DFT results

Cd₄TeS₃ (R3m) / HSE06 with spin-orbit coupling where it matters, at 300 K / density-of-states mass of the holes in HSE06: 0.73 mₑ
BaCdS2 (Pnma) / HSE06 with spin-orbit coupling where it matters, at 300 K / density-of-states mass of the holes in HSE06: 1.87 mₑ